Computed values

| crystal | symmetry | method | result |
|---|---|---|---|
| Au3TaS4 | P-43m | DFT-HSE06 | volume 26.5 Å³ per atom |
| Ca3Pd2Sn3 | C2/m | HSE12s | mean density of states in a window of roughly ±0.2 eV centred on E_F 0.358 states/eV per atom |